Compound, Symmetry, System, Method, Remark, Result, experiment
Al4GaPSb4, R3m, (0001) in-plane biaxial strain of +2%, HSE06, -, calculated smallest direct gap 0.704 eV, -
Ga4Cu2Fe, I4/mmm, "(100) in-plane biaxial strain of -3%, no out-of-plane cell relaxation", HSE06, -, "density of states within about 0.2 eV of the Fermi level 0.316 states/eV per atom; energy relative to the unstrained cell 24.66 meV/atom; mean in-plane stress, positive in tension -10.12 GPa", -
rock-salt zinc oxide, Fm-3m, -, evGW@r2SCAN, -, calculated band gap 3.4 eV, "ZnO (wurtzite, P63mc): band gap 3.2 eV"
WMoC, P-3m1, -, PET-MAD-S 1.6 (machine-learned potential), -, lowest optical phonon at the zone centre (negative if imaginary) 65.18 cm⁻¹, -
BaSr2Pb3Se6, C2/m, -, r2SCAN0, -, calculated band gap 3.1 eV, -
RuCr4, I4/m, (001) in-plane biaxial strain of +1%, rVV10, -, calculated band gap 0.0 eV, -
antimony pentoxide, Fdd2, (001) in-plane biaxial strain of -2%, r2SCAN, -, calculated smallest direct gap 2.000 eV, -
Al3P2As, Imm2, -, MS0, -, formation energy -0.8 eV per atom, -
ScCoH6, R-3m, -, TPSS, -, mean electron effective mass 0.90 electron masses, -
HfTiCu, I4mm, +3% uniaxial strain along [100], mBEEF, -, "density of states within about 0.2 eV of the Fermi level 0.557 states/eV per atom; mean Fermi velocity 3.374 10⁵ m/s; energy relative to the unstrained cell 4.227 meV/atom; uniaxial stress, positive in tension 3.367 GPa", -
TaWNiCu, Pmmm, -, RPA@r2SCAN, -, formation energy 0.1 eV per atom, -
Heusler TiCo2Al, Fm-3m, -, PBEsol, without LO-TO splitting, highest zone-center phonon frequency 353 cm⁻¹, -
ZnCrO3, R-3, -, PBEsol, without LO-TO splitting, highest zone-center phonon frequency 641 cm⁻¹, -
AlGa2Sb3, Cm, -, MACE-MPA-0 (machine-learned potential), -, volume 30 Å³ per atom, -
Nb2Ta2CN, P3m1, -, r2SCAN, -, density of states within about 0.2 eV of the Fermi level 0.381 states/eV per atom, -
CuSrP, P-6m2, -, HSE06, -, calculated band gap 0.0 eV, -
In2NaI3, Immm, -, SCAN+rVV10, -, volume 38 Å³ per atom, -
Ni2PtSi4, R-3m, at a pressure of 9 GPa, r2SCAN, -, volume 13 Å³ per atom, -
Ga3NP2, Imm2, -, r2SCAN, -, volume 17 Å³ per atom, -
AlInLi2SeS3, P1, -, HSE06, -, lattice constant a 5.681 Å; lattice constant b 5.738 Å; lattice constant c 6.727 Å; density 3.112 g/cm³; mean distance to the nearest neighbour 2.349 Å; shortest distance from Li to its first shell of neighbours 2.428 Å, -
InAgAu4, C2/m, -, rev-vdW-DF2, -, volume 18 Å³ per atom, -
AlMo2, I4/mmm, -, HISS, -, calculated band gap 0.0 eV, -
InPd3Mg4, P4/mmm, -, r2SCAN+D3(BJ), -, volume 17 Å³ per atom, -
Ga2ZrHf5N2, Amm2, -, rev-vdW-DF2, -, density of states within about 0.2 eV of the Fermi level 0.518 states/eV per atom, -